DFT results

| Formula | Theory | log₁₀ of the surface density of islands in 1/cm² | Bare seed fraction at 1 ML [%] |
|---|---|---|---|
| Au/Pd(100) system at a growth temperature of 350 K and a deposition flux of 0.2 monolayers/s | PBE barriers and bonds in kinetic Monte Carlo | 12.59 | 3.59 |
| Pd on Rh(100), at 440 K and 0.1 ML/s | PBE barriers and bonds in kinetic Monte Carlo | 12.38 | 11.0 |
| Pd/Pd(100) at 350 K and 0.003 ML/s | PBE barriers and bonds in kinetic Monte Carlo | 12.64 | 15.4 |
| Rh on Rh(100), at 750 K and 60 ML/s | PBE barriers and bonds in kinetic Monte Carlo | 12.78 | 9.09 |